Computed values

formula & case & theory & remark & result \\
\hline
clean Ru(0001) surface & reaction [C2H2N3]H* + Hf(NMe2)4 → [C2H2N3]Hf(NMe2)3* + HNMe2 (Hf(NMe2)4 = tetrakis(dimethylamido)hafnium) at a full inhibitor layer of 1,2,4-triazole (bound by triazole → C2H3N3*; 3.8 per nm²), less one molecule per cell,, in-plane cell area 1.57 nm² & rev-vdW-DF2//r2SCAN+rVV10 & not checked against measurements & reaction energy from the separated reactants to the adsorbed products -1.20 eV \\
amorphous HfO$_2$ surface with an OH density of 6.7 nm⁻² & reaction [C4H4N]* + Hf(NMe2)4 → NMe2* + [C4H4N]Hf(NMe2)3 (Hf(NMe2)4 = tetrakis(dimethylamido)hafnium) at a full inhibitor layer of pyrrole (bound by pyrrole + OH* → C4H4N* + H2O; 3.3 per nm²), in-plane cell area 1.19 nm² & HSE06-D3(BJ)//r2SCAN+rVV10 & not checked against measurements; in the adsorbed product the ligand only bridges to the surface; one patch of a glass that a learned potential made; other bonds change too & reaction energy from the separated reactants to the adsorbed products -0.58 eV \\
a-Si$_3$N$_4$ with 4.3 NH$_2$/nm² and 4.3 NH/nm² & reaction N-H* + Ru(tmm)(CO)3 → N-Ru(CO)3(tmm·H)* (Ru(tmm)(CO)3 = tricarbonyl(trimethylenemethane)ruthenium) at a full inhibitor layer of pivalic acid (bound by tBuCOOH + NH2* → C5H9O2* + NH3; 3.4 per nm²), less one molecule per cell,, in-plane cell area 1.16 nm² & ωB97M-V//r2SCAN+rVV10 & not checked against measurements; its edge-sharing tetrahedra may be unusually reactive; one patch of a glass that a learned potential made; the slab has a lower form & reaction energy from the separated reactants to the adsorbed products 0.85 eV \\
clean a-InGaZnO$_4$ & etch step *Zn + *OH + HBr(g) → *Zn-Br + H2O(g) (HBr turning OH into H2O, with its Br going to Zn; once the site has reacted with 1 HBr), 1.16 nm² slab cell & ωB97M-V//r2SCAN+rVV10 & not checked against measurements; one patch of a glass that a learned potential made & reaction energy ΔE = E(separated products) − E(separated reactants) 0.44 eV \\
the reaction AlH2* → AlH* + H* on Cu(111) & - & rev-vdW-DF2 & this method puts whole depositions too far uphill & reaction energy at infinite separation of the adsorbed species -0.16 eV \\
splitting of chemisorbed CH$_3$N(CH$_3$)CH$_2$CH$_2$NCH$_3$ into adsorbed CH$_3$N(CH$_3$)CH$_2$CH$_2$NCH$_2$ and a hydrogen adatom on Si-terminated CoSi$_2$(111) & - & RPBE//rev-vdW-DF2 & not checked against measurements & reaction energy at infinite separation of the adsorbed species 0.43 eV \\
dissociation of cyclo[CH$_2$CH$_2$CH$_2$CHCH]* into cyclo[CH$_2$CH$_2$CHCHCH]* and H* on the Si-terminated (112) surface of tetragonal MoSi$_2$ & - & optB88-vdW//rev-vdW-DF2 & not checked against measurements; the surface itself rearranges & reaction energy at infinite separation of the adsorbed species -0.10 eV \\
reaction Ti(cyclo[CCHCHCHCH])(CH3)2(Cp)* → Ti(CH3)2(Cp)* + cyclo[CCHCHCHCH]* on Si-terminated C54-TiSi2(111) & - & r2SCAN+rVV10//rev-vdW-DF2 & this method puts whole depositions too far uphill; the surface itself rearranges & reaction energy at infinite separation of the adsorbed species 0.44 eV \\